First-principles data

Sc3AlInN5 (space group Imm2) | PET-MAD-S 1.6 (machine-learned potential) (remark: doubtful: the cell and its end members may not have kept one structure) | energy of mixing from Sc3In2N5 and Sc3Al2N5 in the Immm structure 35.81 meV/atom